Calculated properties

orthorhombic perovskite calcium titanate / HSE06, of the electrons alone, at long wavelengths / real part of the refractive index: 2.235 / optical birefringence: 0.007; vs experiment: refractive index = 2.4 (perovskite, at 589 nm, mean index, synthetic), size of the birefringence = 0.017 (perovskite, at 589 nm)
Tl2TeO3 (space group P3) / HSE06 / calculated electronic band gap: 3.1 eV